Calculated properties

Compound & Symmetry & System & Functional & Remark & Result \\
\hline
LiGe (001) surface & I4_1/amd, No. 141 & thickness t = 5.7 Å & DFT (PBEsol) & doubtful & average DOS within approximately ±0.2 eV of the Fermi level 0.183 states/eV per atom \\
GeHfSiO6 & P1, No. 1 & - & PW91 & doubtful & directionally averaged hole effective mass (harmonic mean) 4.481 m0 \\
TaWS4 & P-3m1, No. 164 & Sc(Ta), substituted fraction x = 1/6 & PET-OMAD-S (machine-learned potential) & doubtful: it includes the strain energy of another functional's geometry & substitution energy -0.09 eV \\
Fe2AsCl & P4mm, No. 99 & sheet, thickness 1 layer & PBE+D3(BJ) & doubtful & work function 5.22 eV \\